Simulation summary

1. Mg on Ta's site in amorphous Ir45Ta55, mean over sites: r²SCAN (remark: a learned potential made the glass) Bader charge on the Mg atom 1.58 e, volume of the Bader basin of Mg 4.8 Å³, Mg magnetic moment 0 μB, distance from Mg to its nearest neighbor 2.59 Å
2. amorphous InGaZnO4 with 6.9 OH/nm², band of the torsion of CH3 bonded to C (mixed with the skeletal bend at N bonded to two C and Si; one mode per cell) at the reacting site before the step O-SiH2(NEt2)* + H2O → O-SiH2(OH)* + HNEt2 (earlier: SiH2(NEt2)2 binds at O-H and loses NEt2 as HNEt2), 1.2 nm² supercell: rev-vdW-DF2 (remark: such values missed their lab check in r2SCAN+rVV10; one small patch, and a learned potential made the glass) harmonic frequency ω 324 1/cm
3. amorphous mixed oxide of indium, gallium and zinc in the atomic proportions 1:4:1, O atom (neighbours Ga at 1.84 Å (which has 4 O), Ga at 1.88 Å (5 O), Zn at 1.94 Å (5 O); 2.48 Å from the defect) at interstitial H (charge -1; as H on metal; nearest metals Ga at 1.7 Å, Ga at 1.8 Å, Ga at 2.7 Å, Ga at 2.9 Å and Zn at 3.2 Å): LAK ΔSCF on r2SCAN geometries (remark: not checked against measurements; a learned potential made the glass; usually not the lowest form at this charge; without the cell's charged background, about 0.2 eV higher per unit of positive charge) O 1s core-level shift (CLS) from the mean O binding energy in the pristine film -1.13 eV
4. β-Si3N4 (10-10) surface without adsorbates, C atom (bonded to H and 2 C; one of 5 alike) of intact adsorbed aniline, surface coverage 0.76 nm⁻²: r2SCAN on r2SCAN+rVV10 geometries (remark: at best metastable, as a reacted form is lower; a bond of the surface opens) Q_Bader of C (ground state) 0.07 e, max–min spread in initial-state C 1s chemical shifts among like atoms 0.64 eV
5. a-In-Ga-O (cation ratio In:Ga = 1:5), H atom (neighbours Ga at 1.58 Å (which has 3 O), Ga at 1.75 Å (3 O); nearest O at 2.37 and 2.58 Å) at an O vacancy holding one H (charge +1; as H on metal; the missing O was bonded to 3 Ga; nearest metals Ga at 1.5 Å, Ga at 1.9 Å, Ga at 3.4 Å, Ga at 3.6 Å and Ga at 3.6 Å): HSE06 on r2SCAN geometries (remark: such values missed their lab check, which had only other elements; a learned potential made the glass; includes a lasting rearrangement of the glass) ²H C_Q 0.099 MHz, electric-field-gradient (EFG) asymmetry η 0.19
6. isolated Au adatom on Al(111) under 1.5% biaxial compressive strain: RPBE (remark: the same calculation in r2SCAN+rVV10 missed its lab check on metal adatoms) adsorption energy relative to the free atom (negative = bound) -2.844 eV
7. amorphous Ta2O5 with 4.7 OH groups/nm², C atom (in C3H7AlO; bonded to H, O and 2 C) of the adsorbed product of the step O-H* + O-AlMe(OiPr)* → (O)2Al(OiPr)* + CH4 (earlier: AlMe2(OiPr) monomer binds at O-H and loses Me as CH4), surface coverage 0.79 nm⁻²: PBEsol ΔSCF on r2SCAN+rVV10 geometries (remark: not checked against measurements; one small patch, and a learned potential made the glass; the surface is metastable, as it has a lower form; the product may have lower forms) carbon 1s core-electron binding energy shift (ΔCEBE) relative to C bonded to H, O and 2 C in gaseous (CH3)2AlOCH(CH3)2 -0.81 eV
8. non-crystalline Ga2O3, O atom (bonded to 3 Ga at 1.84 to 2.06 Å), quenched structure 7, no defects: LAK on r2SCAN geometries (remark: such values missed their lab check; a learned potential made the glass) C_Q (e²qQ/h) of ¹⁷O 4.87 MHz
9. the Σ9 (221)[1-10] symmetric tilt grain boundary in fcc Ir, pulled along its normal at 0 K with the lateral lattice held, 76-site bicrystal 5.4 Å across at its narrowest with boundaries 13 Å apart, 450 eV cutoff, strain counted from the clean bicrystal's length, tension positive: GGA-PBEsol normal component of stress at 0% extension 0.3 GPa, normal component of stress at 3% extension 16.2 GPa, normal component of stress at 6% extension 28.1 GPa, normal component of stress at 9% extension 35.1 GPa, normal component of stress at 9.75% extension 35.8 GPa
10. cubic diamond (C), N interstitial, M_tot = 1 μ_B at q = 0, M_tot = 0 μ_B at q = -1: DD-r2SCAN (remark: such values missed their lab check) Franck–Condon relaxation energy in charge state 0 after a vertical transition from charge state -1 0.06 eV, SHR in charge state 0, from the geometry of charge state -1 0.66, effective vibrational energy ħΩ of the charge 0 state along the 0/-1 configuration coordinate 94 meV, Franck–Condon relaxation energy in charge state -1 after a vertical transition from charge state 0 0.06 eV, SHR in charge state -1, from the geometry of charge state 0 0.65, effective vibrational energy ħΩ of the charge -1 state along the 0/-1 configuration coordinate 93 meV
11. B4 ZnO, S dopant on an O site adjacent to a Cu dopant on a Zn site, lowest-energy configuration for each charge state: HSE (remark: its two charges lie on unlike sites or axes; not checked against measurements) E(2+/+) - E_VBM 0.47 eV, pressure coefficient of the (+2/+1) transition level relative to the valence band maximum -64 meV/GPa, ∂(E_CBM − ε(+2/+1))/∂P 81 meV/GPa
12. α-AlF3 (R-3c), Se on F's site, with the pure elements as reservoirs: HSE (remark: not checked against measurements) formation energy at the VBM for charge state -1 14.58 eV